1. SnSTe [P3m1], Bi substituting for Te (site 2 of 2), 1 in 8: rev-vdW-DF2 energy of substitution -0.23 eV
2. Bi3YLu2O9 [P31m]: SevenNet-0 (machine-learned potential) θD from elastic constants 203.4 K
3. Hg2ZnTe3 [Imm2], (100) face, t_film = 9.1 Å: HSE06 calculated band-gap energy 1.51 eV
4. InBP2 [R3m], (11-20) face, t_film = 7.3 Å: PBE ionization potential 5.05 eV